First-principles data

- pyridine adsorbed on chlorinated rutile TiO2(110), with 2.6 terminal Cl and 2.6 bridging Cl per nm², coverage 0.87 per nm², intact: ωB97M-V//r²SCAN+rVV10 (remark: not checked against measurements; depends on the slab's thickness) ΔE_ads (negative means binding) -1.67 eV
- Si(nPr)(OMe)3 adsorbed on amorphous SiO2 with 4.1 Si-CH3 per nm², coverage 0.69 per nm², intact: ωB97M-V//r²SCAN+rVV10 (remark: not checked against measurements; one small patch, and a learned potential made the glass) ΔE_ads (negative means binding) -0.80 eV
- Hacac on Ir(111), Hacac: acetylacetone (enol): RPBE//rev-vdW-DF2 (remark: the same calculation in rev-vdW-DF2 missed its lab check) binding energy to the surface (negative if bound) 0.29 eV, formation energy referenced to gas-phase CH4, H2O and H2 6.40 eV
- adsorbed AlH(CH3)2 on Al-terminated Al3Ti(110): r²SCAN+rVV10//rev-vdW-DF2 (remark: the same calculation in rev-vdW-DF2 missed its lab check; some starts fell apart, so it may be short-lived) binding energy to the surface (negative if bound) -1.70 eV, energy of formation from Al(s), CH4(g) and H2(g) 0.25 eV
- SF6 adsorbed on bare NiSi(010), in the setting Pnma, whose b is the shortest axis, coverage 0.89 per nm², intact: rev-vdW-DF2 (remark: not checked against measurements; the thin slab distorts; the surface is metastable, as it has a lower form; at best metastable, as a reacted form is lower in r2SCAN+rVV10) ΔE_ads (negative means binding) -0.19 eV
- Si(OEt)4 adsorbed on Si(100)-(2×1), with one NH2 and one H on each dimer, and every NH2 on the same side of the row, coverage 0.85 per nm², intact: HSE06-D3//r²SCAN+rVV10 (remark: not checked against measurements) ΔE_ads (negative means binding) -0.82 eV
- Si(OH)(OtBu)3 adsorbed on hydroxylated α-Al2O3(0001), with 15.3 bridging OH per nm², coverage 0.73 per nm², intact: HSE06-D3//r²SCAN+rVV10 (remark: not checked against measurements) ΔE_ads (negative means binding) -1.66 eV
- AlCl adsorbed on Mo(110): RPBE//rev-vdW-DF2 (remark: the same calculation in rev-vdW-DF2 missed its lab check; some starts fell apart, so it may be short-lived) binding energy to the surface (negative if bound) -2.40 eV, energy of formation from Al(s), HCl(g) and H2(g) -2.06 eV
- adsorbed CF on the clean (001) surface of C54-TiSi2, coverage 0.64 per nm², intact: optB88-vdW (remark: not checked against measurements; the thin slab distorts; the surface is metastable, as it has a lower form; at best metastable, as a reacted form is lower in r2SCAN+rVV10) ΔE_ads (negative means binding) -5.12 eV
- adsorbed AlH2Cl on Al-terminated RuAl(100): r²SCAN+rVV10//rev-vdW-DF2 (remark: the same calculation in rev-vdW-DF2 missed its lab check) binding energy to the surface (negative if bound) -2.70 eV, energy of formation from Al(s), HCl(g) and H2(g) -2.80 eV
- ScCl3_ad on the Al3Sc(111) facet terminated by both Al and Sc and already bearing H adatoms at an areal density of 10.3 nm⁻², 1.16 nm² cell: rev-vdW-DF2 (remark: this method missed its lab check on clean surfaces) binding energy to the surface (negative if bound) -2.43 eV, adsorption energy penalty vs. the clean surface (positive = weaker binding) 0.55 eV
- pyridine adsorbed on Ru(0001), with a full layer of H in fcc hollows, coverage 0.99 per nm², intact: vdW-DF2 (remark: not checked against measurements) ΔE_ads (negative means binding) -0.42 eV
- EtCOOH adsorbed on hydroxylated monoclinic ZrO2(-111), with 4.5 bridging OH per nm², coverage 0.75 per nm², intact: r²SCAN+rVV10 (remark: not checked against measurements; at best metastable, as a reacted form is lower in r2SCAN+rVV10; a bond of the surface opens) ΔE_ads (negative means binding) -1.54 eV
- BuNH2 adsorbed on amorphous HfO2 with 6.7 OH per nm², coverage 0.84 per nm², intact: rev-vdW-DF2//r²SCAN+rVV10 (remark: not checked against measurements; one small patch, and a learned potential made the glass) ΔE_ads (negative means binding) -1.31 eV
- Co(tmeda)Cl2 adsorbed on Co/Si-terminated CoSi(100) precovered with 16.6 Si per nm², 1.56 nm² cell, tmeda: tetramethylethylenediamine: r²SCAN+rVV10//rev-vdW-DF2 (remark: the same calculation in rev-vdW-DF2 missed its lab check on clean surfaces; the surface itself rearranges; the layer rearranges into a lower form than its reference; an adsorbed state may be short-lived; the slab's lower magnetic state isn't used) binding energy to the surface (negative if bound) -2.17 eV
- CH3CH2CH3 on Rh(211): r²SCAN+rVV10//rev-vdW-DF2 (remark: the same calculation in rev-vdW-DF2 missed its lab check; the slab's lower magnetic state isn't used) binding energy to the surface (negative if bound) -0.76 eV, formation energy relative to CH4(g) and H2(g) 0.75 eV
- SiBr2Cl2 adsorbed on Si-terminated HfSi(210) (axes b < c < a): RPBE//rev-vdW-DF2 (remark: the same calculation in rev-vdW-DF2 missed its lab check) binding energy to the surface (negative if bound) 0.13 eV, energy of formation from HCl(g), SiH4(g), HBr(g) and H2(g) -2.55 eV
- H2O2 adsorbed on the clean MgO(100) surface, coverage 0.71 per nm², intact: RPBE-D3//r²SCAN+rVV10 ΔE_ads (negative means binding) -0.89 eV
- COS adsorbed on a free monolayer of MoS2, coverage 0.72 per nm², intact: r²SCAN+rVV10 (remark: not checked against measurements) ΔE_ads (negative means binding) -0.21 eV
- H2O adsorbed on a free monolayer of WSe2, coverage 0.66 per nm², intact: HSE06-D3//r²SCAN+rVV10 (remark: not checked against measurements) ΔE_ads (negative means binding) -0.17 eV
- PhSH adsorbed on amorphous Si3N4 with 4.3 NH2 and 4.3 NH per nm², coverage 0.86 per nm², intact: rev-vdW-DF2//r²SCAN+rVV10 (remark: not checked against measurements; one small patch, and a learned potential made the glass; the surface is metastable, as it has a lower form) ΔE_ads (negative means binding) -0.75 eV
- NH3 adsorbed on Mo/N-terminated β-Mo2N(001): RPBE//rev-vdW-DF2 (remark: the same calculation in rev-vdW-DF2 missed its lab check; the program warned about an electronic state) binding energy to the surface (negative if bound) -0.73 eV
- MoO2Cl2 adsorbed on the clean AlN(10-10) surface, coverage 1.08 per nm², intact: RPBE-D3//r²SCAN+rVV10 (remark: not checked against measurements; partly dissociated, with a bond stretched by over 18%; at best metastable, as a reacted form is lower in r2SCAN+rVV10) ΔE_ads (negative means binding) -4.23 eV
- atomic O adsorbed on fluorinated rutile GeO2(110), with 5.6 terminal F and 5.6 bridging F per nm², coverage 0.93 per nm²: r²SCAN+rVV10 (remark: not checked against measurements; depends on the slab's thickness) ΔE_ads (negative means binding) -0.49 eV, adsorption energy referenced to half a gas-phase O2 molecule 2.35 eV